When BiMgVO$_{5}$ (No. 14) is calculated with r2SCAN+U, the shear modulus is 44 GPa and the E-modulus is 111 GPa.
When Y$_{3}$SiS$_{2}$ (No. 71) is calculated with r²SCAN, the particle elongation (Gibbs–Wulff construction) is 1.03, the flatness of the Wulff polyhedron is 1.03, the weighted surface energy of the Wulff shape is 0.774 J m-2, the E$_{f}$ of a 5 nm nanoparticle is -1.720 eV per atom and the Wadell sphericity of the Wulff polyhedron is 0.82.
When CrTeSe$_{4}$ (No. 10) is calculated with r2SCAN+rVV10, the calculated VBM–CBM gap is 0.00 eV.
When CaHfO$_{3}$(10-14) surface (No. 148) is calculated with r²SCAN, the surface formation energy is 1.13 J m-2.
When BaGa$_{4}$O$_{7}$ (No. 15) is calculated with HSE06, the calculated E$_{g}$ (direct) is 4.25 eV and the calculated band gap in the presence of spin-orbit coupling is 4.25 eV.
We ran r²SCAN on Hf$_{2}$FeSi$_{2}$ (No. 12) and found that its average energy of a set of vacancies is 2.21 eV.
We ran r²SCAN on Pd$_{6}$Pt$_{3}$Cu (No. 11) (remark: the magnetic order is undecided) and found that its maximum on-site magnetic moment is 0.27 μ_B, its volume magnetization μ$_{0M}$ is 0.16 T, its abs(P(E$_{F}$)) is 19 % and its E(lowest non-FM order) − E(FM) is 1 meV per magnetic atom.
When Mn$_{11}$Sn$_{8}$(100) surface (No. 62) is calculated with RPBE, the DFT (RPBE) adsorption energy for N* is -1.36 eV.
We ran r²SCAN on Er$_{3}$CuAu$_{2}$Al$_{3}$ (No. 189) and found that its heat of formation is -0.79 eV per atom.
When Ac2InTe (R-3m) is calculated with r2SCAN+rVV10, the K$_{0}$ is 46 GPa.
When rock salt LaS is calculated with r2SCAN+rVV10, the surface energy for the energetically favored orientation and termination is 0.80 J m-2 and the work function Φ for the most stable facet and termination is 2.13 eV.
When Cs$_{3}$As$_{2}$Cl$_{9}$ (No. 62) is calculated with HSE06, the calculated E$_{g}$ (direct) is 3.32 eV.
We ran r2SCAN+U on Sr7Cu8SnO16 (C2) and found that its K$_{0}$ is 113 GPa.
When thortveitite-type Cd$_{2}$V$_{2}$O$_{7}$ is calculated with HSE06, the total magnetic moment per atom is 0.00 μB per atom.
We ran r2SCAN, from the Fermi surface on TbAl$_{4}$ (No. 74) and found that its direction-averaged plasma frequency is 3.99 eV.
When Mg2CdZnS4 (I-42m) is calculated with HSE06, the calculated E$_{g}$ (direct) is 3.46 eV and the calculated band gap in the presence of spin-orbit coupling is 3.43 eV.
We ran HSE06 on ordered AgIn$_{0.5}$Ga$_{0.5}$TeSe (No. 5) and found that its calculated E$_{g}$ (direct) is 1.12 eV.
When CaCdO$_{2}$ (No. 123) is calculated with r²SCAN, the cell volume per atom is 13.3 A^3/atom.
We ran r2SCAN+rVV10 on OsPdSb$_{6}$(010) surface (No. 12) and found that its surface formation energy is 1.05 J m-2.
We ran r2SCANh on FeRe2O8 (C2/m) and found that its calculated VBM–CBM gap is 1.20 eV.
When Mo3N2 (R-3m) is calculated with RPA on RPBE's orbitals, for r2SCAN's lowest face, the RPA surface energy is 2.92 J m-2.
We ran HSE06 (on a learned potential's structures, which DFT didn't relax again where its forces were small, with any size correction from that potential's own relaxations, and in HSE06's lattice) on NdAlGe2O7 (P21/c) and found that its E$_{m}$ (H_i, 3D, HSE06) is 0.939 eV.
When MgTiN$_{2}$ (No. 166) is calculated with HSE06, the N$_{v}$*K* for holes (HSE06) is 1.8, the smallest eigenvalue of the HSE06 hole effective mass tensor is 0.37 m₀, the HSE06 hole effective mass along the heaviest direction is 2.14 m₀, the HSE06 minimum direct VB1–VB2 splitting near the VBM is 0.02 eV, the assured hole Fermi surface complexity factor (HSE06) is 1.8 and the assured hole density-of-states effective mass (HSE06) is 0.77 m₀.
When WRu$_{2}$Be (No. 225) is calculated with r²SCAN, the ρ is 12.49 g/cm^3, the energy relative to the most stable decomposition products is -42 meV/atom, the energy of cohesion is 6.33 eV per atom and the total density of states (TDOS) at E$_{F}$ is 0.10 per eV per atom.